Calculated properties

* LaYMg4 in F-43m: r²SCAN permittivity at 633 nm (ε1) -6.0, permittivity at 633 nm (ε2) 16
* intermetallic YAgGa₂ in Cmcm, #63: r²SCAN permittivity at 633 nm (ε1) 0.19, permittivity at 633 nm (ε2) 22
* calcium iridium platinum germanide CaIrPtGe₂ in P4/nmm, #129: r²SCAN permittivity at 633 nm (ε1) -4.8, permittivity at 633 nm (ε2) 17
* NbSe₃ (niobium triselenide) in P2₁/m, #11: r2SCAN+rVV10 permittivity at 633 nm (ε1) 4.1, permittivity at 633 nm (ε2) 5.8
* intermetallic Ba₂RhPtZn₆ in Fm3̄m, #225: r²SCAN permittivity at 633 nm (ε1) 9.2, permittivity at 633 nm (ε2) 9.0
* calcium nickel copper antimonide Ca₃Ni₂Cu₂Sb₄ in P3̄m1, #164: r²SCAN permittivity at 633 nm (ε1) 4.9, permittivity at 633 nm (ε2) 6.4
* intermetallic CaAgZn₂Ga₂ in P3̄m1, #164: r²SCAN permittivity at 633 nm (ε1) -8.5, permittivity at 633 nm (ε2) 21
* HfNi15Sn4 in P4/mmm: r²SCAN permittivity at 633 nm (ε1) -12, permittivity at 633 nm (ε2) 23
* intermetallic Ta₅Ru₆In in P2/m, #10: r²SCAN permittivity at 633 nm (ε1) 15, permittivity at 633 nm (ε2) 25
* intermetallic Y₃Rh₄In in P4/mmm, #123: r²SCAN permittivity at 633 nm (ε1) -3.1, permittivity at 633 nm (ε2) 14
* intermetallic BaMgCu in P6̄2m, #189: r²SCAN permittivity at 633 nm (ε1) -10, permittivity at 633 nm (ε2) 13
* intermetallic CaPdAl in Pnma, #62: r²SCAN permittivity at 633 nm (ε1) -8.7, permittivity at 633 nm (ε2) 13
* intermetallic LiCaGa₄ in P6̄m2, #187: r²SCAN permittivity at 633 nm (ε1) 1.5, permittivity at 633 nm (ε2) 26
* calcium palladium antimonide Ca₂Pd₅Sb₂ in P4/mmm, #123: r²SCAN permittivity at 633 nm (ε1) -1.5, permittivity at 633 nm (ε2) 15
* intermetallic Ag₂AuZn₃ in Fmmm, #69: r²SCAN permittivity at 633 nm (ε1) -21, permittivity at 633 nm (ε2) 14
* La₅PS₄ in I4/mmm, #139: r2SCAN+rVV10 permittivity at 633 nm (ε1) -0.27, permittivity at 633 nm (ε2) 2.3
* BaSc₂As₂O in P4/mmm, #123: r²SCAN permittivity at 633 nm (ε1) 8.7, permittivity at 633 nm (ε2) 5.2
* BaAg in Cmcm: r²SCAN permittivity at 633 nm (ε1) -4.8, permittivity at 633 nm (ε2) 8.5
* intermetallic TaWMo in I4mm, #107: r²SCAN permittivity at 633 nm (ε1) -0.59, permittivity at 633 nm (ε2) 24
* Hf₄Se₅S in C2/m, #12: r²SCAN permittivity at 633 nm (ε1) 8.8, permittivity at 633 nm (ε2) 20
* intermetallic Sr₅Al₆ in P6̄m2, #187: r²SCAN permittivity at 633 nm (ε1) -0.85, permittivity at 633 nm (ε2) 17
* intermetallic Pt₅Ga₃ in Cmmm, #65: r²SCAN permittivity at 633 nm (ε1) 5.4, permittivity at 633 nm (ε2) 19
* intermetallic Rh₂ZrAl in P4/mmm, #123: r²SCAN permittivity at 633 nm (ε1) 3.3, permittivity at 633 nm (ε2) 19
* W2MoAl4Ge2 in C2: r²SCAN permittivity at 633 nm (ε1) 11, permittivity at 633 nm (ε2) 17
* Ti3ZnC in Cmcm: r²SCAN permittivity at 633 nm (ε1) 0.01, permittivity at 633 nm (ε2) 15
* intermetallic Ca₂Pt₂ZnSn₃ in Cm, #8: r²SCAN permittivity at 633 nm (ε1) -0.04, permittivity at 633 nm (ε2) 19
* KCuSe3 in C2/c: r2SCAN+rVV10 permittivity at 633 nm (ε1) 0.24, permittivity at 633 nm (ε2) 6.2
* intermetallic ZrRhPdZn in F4̄3m, #216: r²SCAN permittivity at 633 nm (ε1) 2.1, permittivity at 633 nm (ε2) 10
* intermetallic Y₂Pd₃AgSn₄ in P4̄m2, #115: r²SCAN permittivity at 633 nm (ε1) -4.9, permittivity at 633 nm (ε2) 13
* intermetallic Pd₄PtSn in Cmmm, #65: r²SCAN permittivity at 633 nm (ε1) -8.8, permittivity at 633 nm (ε2) 21
* yttrium nickel zinc germanide Y₂Ni₄ZnGe₃ in P4̄m2, #115: r²SCAN permittivity at 633 nm (ε1) -3.3, permittivity at 633 nm (ε2) 15
* Ca2AuZnN in P21/m: r²SCAN permittivity at 633 nm (ε1) 2.4, permittivity at 633 nm (ε2) 6.0